First-principles data

[r²SCAN] GaH2Cl3 (Cmcm): non-SOC r2SCAN band gap = 3.65 eV